Calculated properties

compound & system & functional & result \\
\hline
CH(SiH$_{2}$)CHCHCHCH ring adsorbed on the Si-terminated (011) face of RhSi in the MnP structure (cell setting b < a < c) & - & rev-vdW-DF2 & shortest bond from adsorbate Si to surface Rh 2.37 Å; shortest bond from adsorbate C to surface Si 1.93 Å; shortest bond from adsorbate C to surface Rh 2.46 Å; longest Si-H bond length within the adsorbate 1.58 Å; Si-C bond length within the adsorbate 1.92 Å; longest C-C bond length within the adsorbate 1.57 Å \\
SiH$_{2}$I$_{2}$ on an otherwise clean Rh(111) surface & coverage 1.01 per nm², reacted: split into SiH (on Rh), H (on Rh) and 2 × I (on Rh), 1 Si-H and 2 I-Si bonds opened & rev-vdW-DF2 & shortest bond from adsorbate Si to surface Rh 2.29 Å \\